First-principles data

monoclinic ZrO2 (space group P21/c), C on O's site next to Hf on Zr's site, charge +3, spin 1/2, on the O site with 3 Zr at a mean 2.09 Å, about C1 symmetry, nucleus: O with 1 C at 1.39 Å and 3 Zr at 2.21 to 2.63 Å, 1.39 Å from the atom with the most spin
functional: PBEsol on HSE06 geometries
isotropic ¹⁷O hyperfine coupling a: -4.76 MHz
axial ¹⁷O hyperfine coupling b (A∥ = a + 2b): -14.4 MHz
quadrupole coupling eQVzz/h of ¹⁷O: -7.18 MHz
net spin on the atom (in its Voronoi cell): 0.098 electrons

zinc-blende indium(III) phosphide (space group F4̄3m), W-for-In substitution (W_In), charge-neutral, 1 unpaired spin
functional: r2SCAN + T-matrix and Boltzmann transport
remark: this method missed its lab check; leaves out scattering by the defect's spin or reorientation; sensitive to a small gap between the defect's levels
threshold defect concentration (lowering the lattice thermal conductivity at 300 K by 10%): 6e+18 cm⁻³
threshold defect concentration (lowering the lattice thermal conductivity at 300 K by 50%): 9.3e+19 cm⁻³

amorphous HfO2 with 6.7 OH per nm², C atom (in C6H18N3Zr; bonded to 3 H and N; one of 6 alike) of the adsorbed product of the step O-H* + Zr(NMe2)4 → O-Zr(NMe2)3* + HNMe2, coverage 0.84 per nm²
functional: r2SCAN ΔSCF on r2SCAN+rVV10 geometries
remark: its lab check passed, but had no case like this; one small patch, and a learned potential made the glass; the product may have lower forms
core-level C 1s binding energy (from the vacuum level of the adsorbate-free surface, calibrated to one measured line): 289.64 eV

additional palladium atom in the amorphous W₂C matrix, relaxation started from the biggest holes in the network, averaged over sites
functional: PBEsol on r2SCAN geometries
remark: the same calculation in r2SCAN missed its lab check; a learned potential made the glass; the glass settled further at some sites; an estimate, as the glass settled further at some sites; single hops understate the barrier to diffusion
solution energy at the easiest hop's saddle (against bulk Pd): 2.68 eV

NH₂/NH-terminated β-Si₃N₄(0001) (6.0 NH₂ nm⁻², 6.0 NH nm⁻²), band of the symmetric N-H stretch of weakly hydrogen-bonded NH2 bonded to Hf and Si (2 modes per cell) at the reacting site after the step N-H* + N-HfCl3* → (N)2HfCl2* + HCl (earlier: HfCl4 binds at N-H and loses Cl as HCl), cell area 1.5 nm²
functional: r2SCAN+rVV10
remark: such values missed their lab check in r2SCAN+rVV10; the product may have lower forms
harmonic wavenumber of the band's lowest mode: 3397 cm-1
harmonic wavenumber of the band's highest mode: 3415 cm-1

step Si₂H₆* + F* → SiH₃SiH₂* + HF* on tetragonal MoSi₂(110) terminated by Mo/Si
functional: RPBE//rev-vdW-DF2
remark: not checked against measurements; an adsorbate has partly split
reaction energy (each species adsorbed separately): 0.62 eV

2% biaxially tensile-strained free-standing ML 2H-WS₂ containing one P_S defect
functional: HSE06
remark: such sites, shapes and spins missed their lab check
net spin moment (charge -1): 0.0 μB
distance from the P atom to its nearest neighbour, W (charge -1): 2.45 Å
Bader charge of the P atom (charge -1): -0.57 e

PCH₃* → CH₃* + P* on Al/Cu-terminated θ-CuAl₂(101)
functional: RPBE//rev-vdW-DF2
remark: not checked against measurements
reaction energy (each species adsorbed separately): -0.04 eV